Computed values

* Hf interstitial defect in the vicinity of the monoclinic HfO2(001)/a-SiO2 interface, z = 1.1 Å into a-SiO2 (z = 0 at interface 2), nearest bonded atoms 5 O at q = +4 and 6 O at q = -2: TASK (remark: one site in one model; one charge is only metastable; includes a wider rearrangement of the stack; the defect moves or rebonds away from this site; the same calculation in HSE06 missed its lab check) transition level above valence band of monoclinic HfO2 (0/-1) 5.64 eV